Calculated properties

Task: estimate the TASK result for a C vacancy near the interface of SiO2 on 4H-SiC(11-20) (0.8 Å into the 4H-SiC from interface 2, at a site bonded to 1 O + 3 Si) (remark: one site in one model; the defect moves or rebonds away from this site; includes a wider rearrangement of the stack; the same calculation in HSE06 missed its lab check).
Answer: transition level above valence band of 4H-SiC (+2/0) 1.88 eV